r2SCAN+rVV10 run on K3Pu3TeS8 in R-3m finished: ⟨V_Bader⟩(K) = 21.5 Å3, ⟨V_Bader⟩(Pu) = 20.9 Å3, ⟨V_Bader⟩(Te) = 20.0 Å3, ⟨V_Bader⟩(S) = 32.9 Å3
DFT-r2SCAN run on CuCrSe4 in P21/c finished: ⟨V_Bader⟩(Cu) = 12.4 Å3, ⟨V_Bader⟩(Cr) = 11.0 Å3, ⟨V_Bader⟩(Se) = 23.1 Å3
DFT-r2SCAN run on Sc2Au3 in I4/mmm finished: ⟨V_Bader⟩(Sc) = 10.6 Å3, ⟨V_Bader⟩(Au) = 24.2 Å3
DFT-r2SCAN run on LiSr2TcN4 in P21/m finished: ⟨V_Bader⟩(Li) = 3.3 Å3, ⟨V_Bader⟩(Sr) = 17.0 Å3, ⟨V_Bader⟩(Tc) = 11.6 Å3, ⟨V_Bader⟩(N) = 17.2 Å3
DFT-r2SCAN run on TaWIr2 in P4/mmm finished: ⟨V_Bader⟩(Ta) = 12.0 Å3, ⟨V_Bader⟩(W) = 14.0 Å3, ⟨V_Bader⟩(Ir) = 17.7 Å3
DFT-r2SCAN run on Pt7InSb2 in I4/mmm finished: ⟨V_Bader⟩(Pt) = 19.2 Å3, ⟨V_Bader⟩(In) = 12.8 Å3, ⟨V_Bader⟩(Sb) = 16.6 Å3
r2SCAN+rVV10 run on ordered CdTe0.875Se0.125 in F-43m finished: ⟨V_Bader⟩(Cd) = 24.3 Å3, ⟨V_Bader⟩(Te) = 44.2 Å3, ⟨V_Bader⟩(Se) = 36.8 Å3
r2SCAN+rVV10 run on C4H8AgNO4S2 in P21/c finished: ⟨V_Bader⟩(Ag) = 19.5 Å3, ⟨V_Bader⟩(C) = 8.3 Å3, ⟨V_Bader⟩(O) = 15.2 Å3, ⟨V_Bader⟩(N) = 5.8 Å3, ⟨V_Bader⟩(H) = 5.2 Å3, ⟨V_Bader⟩(S) = 19.8 Å3
DFT-r2SCAN run on antipolar orthorhombic hafnia finished: ⟨V_Bader⟩(Hf) = 9.7 Å3, ⟨V_Bader⟩(O) = 11.7 Å3
DFT-r2SCAN run on Nb4AlGeC2 in P-6m2 finished: ⟨V_Bader⟩(Nb) = 13.9 Å3, ⟨V_Bader⟩(Al) = 18.5 Å3, ⟨V_Bader⟩(Ge) = 19.2 Å3, ⟨V_Bader⟩(C) = 11.3 Å3
r2SCAN+rVV10 run on protactinium pentafluoride (PaF5) in I4/m finished: ⟨V_Bader⟩(Pa) = 15.6 Å3, ⟨V_Bader⟩(F) = 14.9 Å3
DFT-r2SCAN run on Cu8SiSe6 in Pmn21 finished: ⟨V_Bader⟩(Cu) = 13.9 Å3, ⟨V_Bader⟩(Si) = 7.4 Å3, ⟨V_Bader⟩(Se) = 24.5 Å3
DFT-r2SCAN run on Mg6GaGe2 in Immm finished: ⟨V_Bader⟩(Mg) = 7.7 Å3, ⟨V_Bader⟩(Ga) = 51.1 Å3, ⟨V_Bader⟩(Ge) = 49.7 Å3
r2SCAN+rVV10 run on C13H14AgBF4N2S2 in P-1 finished: ⟨V_Bader⟩(F) = 15.8 Å3
DFT-r2SCAN run on NiIr in Pmma finished: ⟨V_Bader⟩(Ni) = 9.5 Å3, ⟨V_Bader⟩(Ir) = 15.4 Å3
DFT-r2SCAN run on VNiZn in Pmmn finished: ⟨V_Bader⟩(V) = 11.1 Å3, ⟨V_Bader⟩(Ni) = 13.5 Å3, ⟨V_Bader⟩(Zn) = 12.5 Å3
r2SCAN+U run on BaTbMn2O6 in Cmmm finished: ⟨V_Bader⟩(Ba) = 20.1 Å3, ⟨V_Bader⟩(Tb) = 13.5 Å3, ⟨V_Bader⟩(Mn) = 7.0 Å3, ⟨V_Bader⟩(O) = 11.3 Å3
DFT-r2SCAN run on Rb3Na2MgF9 in P-3m1 finished: ⟨V_Bader⟩(Rb) = 24.3 Å3, ⟨V_Bader⟩(Na) = 7.4 Å3, ⟨V_Bader⟩(Mg) = 4.3 Å3, ⟨V_Bader⟩(F) = 15.8 Å3
DFT-r2SCAN run on Zr5Sn2Ge2 in Cmce finished: ⟨V_Bader⟩(Zr) = 16.5 Å3, ⟨V_Bader⟩(Sn) = 31.8 Å3, ⟨V_Bader⟩(Ge) = 23.5 Å3
DFT-r2SCAN run on Sr2Pd3AuSb4 in P-4m2 finished: ⟨V_Bader⟩(Sr) = 19.8 Å3, ⟨V_Bader⟩(Pd) = 22.8 Å3, ⟨V_Bader⟩(Au) = 25.3 Å3, ⟨V_Bader⟩(Sb) = 26.6 Å3
DFT-r2SCAN run on Mg2Ru5AlP2 in P4/mbm finished: ⟨V_Bader⟩(Mg) = 5.5 Å3, ⟨V_Bader⟩(Ru) = 19.8 Å3, ⟨V_Bader⟩(Al) = 6.7 Å3, ⟨V_Bader⟩(P) = 12.7 Å3
DFT-r2SCAN run on Na4Bi2O5 in P-1 finished: ⟨V_Bader⟩(Na) = 8.7 Å3, ⟨V_Bader⟩(Bi) = 24.2 Å3, ⟨V_Bader⟩(O) = 17.8 Å3
r2SCAN+rVV10 run on CsGdMnSe3 in Cmcm finished: ⟨V_Bader⟩(Cs) = 38.0 Å3, ⟨V_Bader⟩(Gd) = 17.3 Å3, ⟨V_Bader⟩(Mn) = 14.4 Å3, ⟨V_Bader⟩(Se) = 38.0 Å3
DFT-r2SCAN run on Zr3RuCu2 in P-3m1 finished: ⟨V_Bader⟩(Zr) = 14.7 Å3, ⟨V_Bader⟩(Ru) = 24.5 Å3, ⟨V_Bader⟩(Cu) = 17.8 Å3